{"formula": "bare Mo(110)", "case": "surface Mo atom (bonded to 10 Mo, and to 2 C of the adsorbate; 0.1 Å above the adsorbate-free surface's top heavy atom; one of 3 alike) beside the adsorbed product of the step CoCp2 → Co(C5H5)* + C5H5*, coverage 0.89 per nm²", "xc": "r2SCAN ΔSCF on r2SCAN+rVV10 geometries", "remark": "its lab check passed, but had no case like this; the product may have lower forms", "binding energy of the Mo 3d5/2 photoemission line (zero at the Fermi level, calibrated using one measured line) [eV]": 227.83, "Mo 3d5/2 BE shift from the substrate signal [eV]": -0.06, "initial-state contribution to the substrate-referenced molybdenum 3d5/2 binding-energy shift [eV]": 0.06, "core-hole screening contribution to the Mo 3d5/2 BE shift relative to the substrate signal [eV]": -0.12}